First-principles data

Compound  Symmetry  Method  Computed E$_{g}$ [eV]
KCa(CO$_{3}$)$_{2}$  C2/c  HSE06  0.00
RbAgPu2S4  Cmcm  r2SCAN+rVV10  0.10